gas-phase reaction SnCpMe3 → SnCpMe2 + Me | a collision-limit estimate on r2SCAN-D4//PBE0-D3(BJ) (remark: not checked against measurements) | log10 of the upper limit to the high-pressure-limit rate constant (s⁻¹) at 200 °C -9.8 | log10 of the upper limit to the high-pressure-limit rate constant (s⁻¹) at 300 °C -4.9 | log10 of the upper limit to the high-pressure-limit rate constant (s⁻¹) at 400 °C -1.4
TiSi<sub>2</sub>(001) (Strukturbericht C54, clean surface), C atom (bonded to 2 O and C, and to Si of the surface) of intact adsorbed EtCOOH, θ = 0.64 nm⁻² | r2SCAN on r2SCAN+rVV10 geometries (remark: the thin slab distorts; the surface is metastable, as it has a lower form; a bond of the surface opens) | ground-state Bader charge of C 0.37 e | final-state Bader charge of C, including the core-hole charge -0.28 e | number of electrons gained by the adsorbate on core-hole formation from Bader analysis, which overestimates the charge transfer 0.49
O vacancy near the interface of nitrided SiO2 on Si(001), 1.1 Å into the Si from interface 1, total charge 0, reaction: Si-Si + H2 → Si-H + H-Si | HISS (remark: one path at one site in one model; not checked against measurements) | activation barrier in the forward direction 2.02 eV | activation energy for the reverse reaction, E<sub>a</sub>,r 1.99 eV | reaction energy 0.04 eV
GaN(0001) surface with spectator H adatoms away from the reaction site, reaction Cl* → Cl(g) (desorption of a radical) at a surface Ga atom, three out of four top-layer atoms carry H, as does an Ga next to the site, 1.05 nm² simulation cell | rev-vdW-DF2//r2SCAN+rVV10 (remark: not checked against measurements) | ΔE<sub>des</sub> 4.53 eV
reaction CH<sub>2</sub>OH* → CH<sub>2</sub>* + OH* on Al-terminated γ-TiAl(110) | harmonic transition-state theory on r2SCAN+rVV10//rev-vdW-DF2 (remark: the same calculation in rev-vdW-DF2 missed its lab check on barriers; the slab's lower magnetic state isn't used) | log10 k<sub>fwd</sub> (s⁻¹) at 200 °C 8.6 | log10 k<sub>fwd</sub> (s⁻¹) at 300 °C 9.3 | log10 k<sub>fwd</sub> (s⁻¹) at 400 °C 9.9 | lg(k<sub>rev</sub>/s⁻¹) at 300 °C, site-normalised, unit coverages -8.5
clean Mo(110), C atom (bonded to H, 2 C and Mo, and to Mo of the surface; C-C 1.44 to 1.48 Å, C-Mo 2.40 Å, C-surface Mo 2.55 Å; one of 2 alike) of intact adsorbed Mo(C6H6)2, θ = 0.89 nm⁻² | r2SCAN ΔSCF on r2SCAN+rVV10 geometries (remark: not checked against measurements; partly dissociated, with a bond stretched by over 18%; at best metastable, as a reacted form is lower) | core-level C 1s binding-energy shift (relative to C bonded to H, 2 C and Mo in gaseous Mo(C6H6)2, after adding the adsorbate-free surface's work function) -0.87 eV | initial-state part of the C 1s shift (relative to C bonded to H, 2 C and Mo in gaseous Mo(C6H6)2, after adding the adsorbate-free surface's work function) 1.45 eV | final-state (screening) part of the C 1s shift (relative to C bonded to H, 2 C and Mo in gaseous Mo(C6H6)2, after adding the adsorbate-free surface's work function) -2.32 eV
gaseous In(OiPr)3, name: triisopropoxoindium | binary-encounter-Bethe (BEB) theory on Hartree-Fock orbitals with an ωB97M-V threshold (remark: not checked against measurements) | peak value of the total electron ionisation cross-section Q<sub>ion</sub> 32.4 Å² | energy of the electron-impact ionisation cross-section maximum 82 eV
amorphous InGaZnO4 of low density (5.24 g/cm³), O atom (bonded to 2 In and 1 Ga; 3.54 Å from the defect) at an O vacancy holding two H (charge +2; as one H on metal and a hydroxyl; the missing O was bonded to 2 Ga and 2 Zn; nearest metals Ga at 1.8 Å, Ga at 1.9 Å, Zn at 2.6 Å, Zn at 3.4 Å and Zn at 3.6 Å) | HSE06 on r2SCAN geometries (remark: such values missed their lab check; a learned potential made the glass; includes a lasting rearrangement of the glass) | ¹⁷O quadrupole coupling C_Q (eQV_zz/h) 5.93 MHz
non-crystalline Ga-Zn oxide of metal composition Ga:Zn = 1:5, Zn atom (neighbours O at 1.93, 1.93 and 2.01 Å; H at 1.78 Å; nearest metal Zn at 2.71 Å; 1.78 Å from the defect) at an O vacancy holding one H (charge +1; as H on metal; the missing O was bonded to 4 Zn; nearest metals Zn at 1.8 Å, Zn at 1.9 Å, Zn at 1.9 Å, Zn at 2.7 Å and Ga at 3.8 Å) | r2SCAN meta-GGA (remark: not checked against measurements; a learned potential made the glass; without the cell's charged background, about 0.2 eV higher per unit of positive charge; with the core hole its sign may differ) | initial-state zinc 1s core-electron binding energy minus its mean value in the film without defects 0.96 eV | ΔE<sub>B</sub>(Zn 1s, initial state) with respect to the same site in the defect-free cell 1.14 eV
β-Si3N4 (space group P63/m), C on Si's site next to P on Si's site, charge 0, spin 1/2, about C1 symmetry, nucleus: Si with 4 N at 1.75 to 1.78 Å, 2.99 Å from the atom with the most spin | HSE06 hybrid DFT | atomic spin population (Voronoi partitioning) 0.024 electrons | net s-electron spin within the atom's projector augmented-wave sphere 0.007 electrons | l = 1 component of the spin population in the atom's PAW sphere 0.009 electrons | d-orbital spin population in the atom's PAW sphere 0.002 electrons
bare (10-10) facet of AlN, etch step *NH2 + *NH → *N + NH3(g) (NH3 forming from NH2 and a neighbouring NH; once the site has reacted with 3 HF), 0.93 nm² supercell | rev-vdW-DF2//r2SCAN+rVV10 (remark: not checked against measurements; the initial surface may have a lower form) | ΔE‡ 2.92 eV | transition-state energy relative to the adsorbed products 0.29 eV
Si(100)-(2×1) slab, one OH plus one H per dimer, every OH on the same row side, etch step (*Si)2(*SiH)Si(OH) + H2O(g) + H2O(g) → (*Si)2Si(OH)2 + *SiH2 + H2O(g) (H2O breaking the Si-Si dimer bond, with a second H2O as the proton's relay), 1.18 nm² supercell | transition-state theory on ωB97M-V//r2SCAN+rVV10 (remark: r2SCAN+rVV10 missed its lab check on barriers; a higher saddle may lie on the way) | log10 of the rate constant (s⁻¹) from the adsorbed state at 25 °C -15.2 | log10 of the rate constant (s⁻¹) from the adsorbed state at 250 °C -3.6 | log10 of the rate constant (s⁻¹) from the adsorbed state at 600 °C 2.5
gold (space group Fm-3m), migration of a substitutional Cu impurity atom into a neighboring V_Au, d = 2.92 Å, Δ(x, y, z) = (0, 0.5, 0.5) in fractional coordinates | r2SCAN meta-GGA (remark: not checked against measurements) | migration energy E<sub>m</sub> 0.42 eV
a-SiO<sub>2</sub> with a surface OH coverage of 4.1 per nm², reaction [C2H3O2]* + Ru(cymene)(chd) → [C2H3O2]Ru(cymene)* + chd (Ru(cymene)(chd) = (1,3-cyclohexadiene)(p-cymene)ruthenium) at a full inhibitor layer of acetic acid (bound by AcOH + OH* → C2H3O2* + H2O; 3.4 per nm²), less one molecule per cell,, surface cell area 1.45 nm² | rev-vdW-DF2//r2SCAN+rVV10 (remark: not checked against measurements; from a constrained structure, not a true saddle; one patch of a glass that a learned potential made; the slab has a lower form; the true top may be higher) | E<sub>TS</sub> − E(separated reactants) 2.22 eV | barrier height measured from the adsorbed state 3.06 eV
gaseous Fe(iPr-amd), name: (N,N'-diisopropylacetamidinato)iron | ωB97M-V//ωB97X-D3(BJ) (remark: a ground state's spin is unsure) | energy change of the cation on relaxation from the neutral geometry -0.32 eV | energy of the relaxed anion relative to the anion at the neutral geometry -0.10 eV
scandium trialuminide (space group Pm-3m), atomic site-swapping disorder, LRO parameter 0.00, ordered = 1, random = 0 | DFT (PBEsol) (remark: the lattice partly rebuilt itself on relaxing; a cell changed shape, which a film might not allow) | typical spacing from one scandium atom to the closest other scandium atom 3.08 Å | typical separation of Sc from its nearest Al neighbour 2.81 Å | typical spacing from one aluminum atom to the closest other aluminum atom 2.69 Å